We ran GGA-PBEsol on a nanosheet of ordered GeS0.5Se0.5 (remark: doubtful: it relaxed to a cell whose proportions differ from the given one's by over 8%; without LO-TO splitting) and found that its highest phonon wavenumber at q = 0 (without LO–TO splitting) is 311 cm⁻¹.

When ScAg3C (space group Pm-3m) is calculated with MACE-MPA-0 (machine-learned potential) (remark: without LO-TO splitting), the highest phonon wavenumber at q = 0 (without LO–TO splitting) is 374 cm⁻¹.